Crystal & Space group & Theory & Remark & Result \\
\hline
Mg8Rh4B & Fd-3m & r2SCAN & without LO-TO splitting & highest phonon wavenumber at q = 0 (without LO–TO splitting) 552 cm⁻¹ \\
AgAlCr4S8 & F-43m & r²SCAN and PBEsol+U & - & maximum squared thickness-shear coupling factor 0.3 %; largest thin-film piezoelectric coefficient e_31,f 0.13 C m⁻²; highest figure of merit for piezoelectric energy harvesting 0.16 GPa \\